DFT results

1. pristine In$_{0.5}$Ga$_{0.5}$As (110) facet, surface As atom (bonded to 2 Ga and In, and to Mo of the adsorbate; 0.4 Å below the adsorbate-free surface's top heavy atom) beside intact adsorbed MoO2Cl2, surface coverage 0.69 nm⁻²: r2SCAN+rVV10 (remark: the alloy is an ordered stand-in) shortest As–Ga bond length 2.48 angstrom, d$_{max}$(As–Ga) 2.51 angstrom, d(As–In) 2.65 angstrom, substrate–adsorbate bond distance d(As–Mo) 2.72 angstrom